Simulation summary

Crystal & Space group & Case & Theory & Remark & Result \\
\hline
substitutional Cl on an Si site at the coincidence interface between tetragonal MoSi$_2$(110) and Ru(0001) & - & one solute atom per 1.24 nm², matched at 7:19 surface cells, rotated by 4.2°, Ru strained by 1.6% and 1.3% & r2SCAN meta-GGA & this method missed its lab check; an idealized interface, with no sites tried inside the Ru; the conductor would break within itself first & Rice-Wang change in cleavage work per impurity atom (negative when embrittling), impurity left on the Ru side of the cleaved interface -3.56 eV; change in work of separation per area for cleavage that leaves the solute on ruthenium -0.46 J m⁻² \\
amorphous gallium zinc oxide with an atomic Ga:Zn ratio of 5:1 & - & Ga atom (bonded to 4 O; 2.43 Å from the defect) at interstitial H (charge -1; as a hydroxyl; nearest metals Ga at 2.4 Å, Ga at 2.5 Å, Ga at 2.8 Å, Ga at 3.0 Å and Ga at 3.2 Å) & HSE06 on r²SCAN geometries & such values missed their lab check; a learned potential made the glass; metals trap two of the electrons; includes a lasting rearrangement of the glass & quadrupole interaction constant C_Q of the ⁷¹Ga nucleus 18.9 MHz \\
cubic Y$_2$O$_3$ & Ia-3 & Ca-Si pair (CaY–SiY), charge 0, C1 symmetry, local vibrational mode: the 3rd highest of 4, mainly a stretch of O-Si & r2SCAN meta-GGA & - & KE(O)/KE(mode) for O at 1.69 Å from defect Si (higher ratio of 2 such atoms) 0.43; mode kinetic energy fraction on the defect Si 0.38; proportion of the vibrational mode's kinetic energy carried by an O neighbour 1.69 Å away from the Si of the defect (lesser share of 2 such neighbours) 0.08; mode kinetic energy fraction on O at 1.67 Å from the defect's Si 0.02; tilt of the defect Si atom's oscillation direction away from ⟨110⟩ 22 deg \\
otherwise bare AlN(10-10) surface & - & reaction In(CH3)2* → InCH3* + CH3* (decomposition of an adsorbed fragment; the group's CH3 moves to a surface Al atom that is three or more bonds from its site, and its In atom bonds to a surface N atom that is two bonds from its site) at two bonded surface atoms (Al-H and N-In(CH3)2), 1.23 nm² cell & r²SCAN+rVV10 & its k-points omit Γ, so the gap may be too wide & ε$_{HOMO}$ of the starting slab relative to the vacuum level -5.80 eV; vacuum-aligned lowest empty level of the slab before the surface reaction -2.47 eV \\
α-cristobalite SiO$_2$(101) with a single-silanol density of 4.9 nm⁻² & - & reaction O-H* + GeCl4 + H2O → O-GeCl3* + HCl + H2O (first ligand exchange), 1.63 nm² cell & HSE06-D3(BJ)//r²SCAN+rVV10 & r2SCAN+rVV10 missed its lab check on barriers; a higher saddle may lie on the way; a lower path may exist & E(TS) − E(adsorbed reactants) 0.75 eV; saddle-point energy relative to the reactant asymptote -0.54 eV; E$_b$,rev from an intermediate state 0.37 eV; overall activation energy (maximum energy increase from any state to any later state, including desorption) 1.28 eV \\
F-covered amorphous HfO$_2$ (6.7 F atoms/nm²) & - & etch step *HfF4 + HCl(g) → *HfF4-Cl + H (on 1 O), where Cl is shared with Hf (HCl splitting its H-Cl bond), at a site where one Hf atom starts bonded to O at 1.96, O at 2.03, O at 2.03, F at 2.16, F at 2.18, F at 2.25, F at 2.43 Å, 1.19 nm² cell & RPBE//r²SCAN+rVV10 & not checked against measurements; a barrierless path may exist; a higher saddle may lie on the way; one patch of a glass that a learned potential made; one site of one small amorphous model; the saddle covers only a later part of the step; the saddle may be that of another motion; the surface is metastable, as it has a lower form & forward activation barrier starting from the adsorbed reactant 0.17 eV; saddle-point energy relative to the separated reactants -0.01 eV \\
GaAs & - & Be-vacancy pair (BeGa–VAs), charge -1, spin 1/2, about Cs symmetry, nucleus: Ga with 4 As at 2.45 to 2.46 Å, 4.13 Å from the atom with the most spin, mean of 2 alike & r²SCAN on HSE06 geometries & this charge is never the stable one & Voronoi spin population of the atom 0.028 electrons \\
amorphous indium gallium oxide with an atomic In:Ga ratio of 1:1 & - & Ga atom (bonded to 5 O; 3.04 Å from the defect) at an O vacancy with one H 2.1 Å away (charge -1; as H on metal; the missing O was bonded to 2 In and 1 Ga; the metals nearest to the vacant site are Ga at 1.6 Å, In at 2.0 Å, In at 2.2 Å, In at 3.7 Å and Ga at 3.7 Å) & r2SCAN meta-GGA & such values missed their lab check; a learned potential made the glass; it may ionize in a larger cell; metals trap two of the electrons, and in HSE06 such forms are almost never as stable as charge +1; the sign means little, as η is near 1 & quadrupole interaction constant C_Q of the ⁷¹Ga nucleus 9.7 MHz; electric field gradient asymmetry parameter 0.92 \\